Computed values

When barium-site strontium in BaAu$_{2}$O$_{2}$ (barium gold oxide) (Fddd) (on 1 of 6 sublattice sites) is calculated with r²SCAN0, the calculated largest spacing between adjacent energy levels near the Fermi level is 3.526 eV and the calculated E$_{gap}$ (HOMO-LUMO) is 3.526 eV.